[r2SCAN + spin-orbit coupling] Rb3YF6 (space group I4/mmm): valence-band spin-splitting energy = 0.00 meV, spin-splitting parameter α of the valence band = 0.00 eV Å, conduction-band spin splitting = 0.00 meV, spin-splitting coefficient αCB = 0.00 eV Å
[r2SCAN+U] LaO20Ti11 (space group P-1, triclinic): number of 5d electrons per lanthanum atom in filled states = 1.0, normalized first moment of the occupied La 5d projected density of states about the VBM = -5.57 eV, number of 4f electrons per lanthanum atom in filled states = 0.2, normalized first moment of the occupied La 4f projected density of states about the VBM = -4.58 eV, number of 3d electrons per titanium atom in filled states = 2.0, normalized first moment of the occupied Ti 3d projected density of states about the VBM = -4.46 eV